DFT results

## wurtzite AlAs (P63mc), +1.2% uniaxial strain along [0001]
PBEsol results
energy difference ΔE with respect to the unstrained lattice: 1.330 meV per atom
uniaxial stress σ (positive in tension): 1.566 GPa

## SnB2TiO6 (R-3), -1.6% biaxial strain in the (11-20) plane
PBEsol results
energy difference ΔE with respect to the unstrained lattice: 4.022 meV per atom
average of the two in-plane principal stresses (tension taken as positive): -3.720 GPa

## RbScTe2 (R-3m), +1% uniaxial strain along [1-100], other dimensions held
PBEsol results
energy difference ΔE with respect to the unstrained lattice: 0.591 meV per atom
uniaxial stress σ (positive in tension): 0.572 GPa

## rhombohedral In₅As₄Sb (R3m, #160), uniaxial [112̄0] strain of -1.5%
HSE06 results
energy difference ΔE with respect to the unstrained lattice: 1.520 meV per atom
uniaxial stress σ (positive in tension): -1.137 GPa

## chalcopyrite-type ZnSiP₂, (001) biaxial strain, ε = +1.5%
MACE-MPA-0+D3(BJ) (machine-learned potential) results
energy difference ΔE with respect to the unstrained lattice: 3.005 meV per atom
average of the two in-plane principal stresses (tension taken as positive): 1.675 GPa

## triclinic CuAgIn₂Se₂Te₂ (P1, #1), sheared by +1.5% between the [010] and [100] axes
MACE-MPA-0 (machine-learned potential) results
energy difference ΔE with respect to the unstrained lattice: 0.457 meV per atom
shear stress component: 0.325 GPa

## monoclinic TiZrSnS₆ (Cm, #8), (001) biaxial strain, ε = -1.6%
MACE-MPA-0+D3(BJ) (machine-learned potential) results
energy difference ΔE with respect to the unstrained lattice: 3.873 meV per atom
average of the two in-plane principal stresses (tension taken as positive): -1.917 GPa

## monoclinic Cd₃In₂GaP₃Se₃ (Cm, #8), (010) biaxial strain, ε = +1.6%
r2SCAN results
energy difference ΔE with respect to the unstrained lattice: 4.804 meV per atom
average of the two in-plane principal stresses (tension taken as positive): 1.827 GPa

## rhombohedral Cd₃GeI₈ (R3̄m, #166), ε_biax = +1% in the (0001) plane, all other strains zero
r²SCAN+rVV10 results
energy difference ΔE with respect to the unstrained lattice: 1.287 meV per atom
average of the two in-plane principal stresses (tension taken as positive): 0.561 GPa

## half-Heusler ZrCoAs, (001) biaxial strain, ε = -1.2%
PET-OMat-S (machine-learned potential) results
energy difference ΔE with respect to the unstrained lattice: 4.486 meV per atom
average of the two in-plane principal stresses (tension taken as positive): -3.694 GPa

## rhombohedral Ge₅SSe₃Te (R3m, #160), (0001) biaxial strain, ε = +1%
PBEsol results
energy difference ΔE with respect to the unstrained lattice: 1.514 meV per atom
average of the two in-plane principal stresses (tension taken as positive): 1.090 GPa

## CsNaMoCl6 (P312), -1.2% biaxial strain in the (0001) plane
MACE-MPA-0 (machine-learned potential) results
energy difference ΔE with respect to the unstrained lattice: 0.443 meV per atom
average of the two in-plane principal stresses (tension taken as positive): -0.166 GPa

## wurtzite BeO (P6₃mc, #186), (112̄0) biaxial strain, ε = +0.75%
r2SCAN results
energy difference ΔE with respect to the unstrained lattice: 1.014 meV per atom
average of the two in-plane principal stresses (tension taken as positive): 3.766 GPa

## AlIn3P2AsSb (P1), +2% uniaxial strain along [010], other dimensions held
r2SCAN results
energy difference ΔE with respect to the unstrained lattice: 3.074 meV per atom
uniaxial stress σ (positive in tension): 1.805 GPa

## cubic GaNbO₄ (F4̄3m, #216), uniaxial [110] strain of +1.5%, laterally clamped
LAK results
energy difference ΔE with respect to the unstrained lattice: 1.706 meV per atom
uniaxial stress σ (positive in tension): 1.663 GPa

## tetragonal Li₂CdSiSe₄ (I4̄, #82), uniaxial [100] strain of -1.6%
PET-OMat-S (machine-learned potential) results
energy difference ΔE with respect to the unstrained lattice: 0.597 meV per atom
uniaxial stress σ (positive in tension): -0.463 GPa